Computed values

AgAuCaSr (space group #216) was studied in HISS, where its V/N equals 27.7 Å³ per atom.
Within r²SCAN+SOC, SrLa2Te2F4 (space group I4/mmm) is found to have a calculated bandgap energy of 0.92 eV.
Ti3VSi4 (space group Pmmm) was studied in PET-OMat-S (machine-learned potential), where its E_form equals -0.47 eV/atom.
Within HSE06, AlPd2 (space group #12) is found to have a minimum optical phonon frequency ω_min at the Γ point (imaginary modes negative) of 69.20 cm-1.
Hf2GaO (space group R3m) was studied in HISS, where its V/N equals 15.3 Å³ per atom.
Within PBEsol+U, ordered Mg0.8Zn0.2Se (space group #160) is found to have a hole effective mass (harmonic mean over directions) of 0.464 m_e.
Within PBEsol, PdMnSr4O6 (space group #12) is found to have a density of states within about 0.4 eV of the Fermi energy of 0.149 states/eV per atom, a DOS spin polarization near EF of -18.55 %, a G_VRH of 61.88 GPa, a Young's modulus (Voigt–Reuss–Hill average) of 155.7 GPa, a highest zone-center phonon frequency of the computed cell of 624.2 cm-1 and a largest on-site spin moment of 2.841 μB.
Within PBEsol, Ag5Ti (space group #123) is found to have a density of states within about 0.2 eV of the Fermi energy of 0.689 states/eV per atom.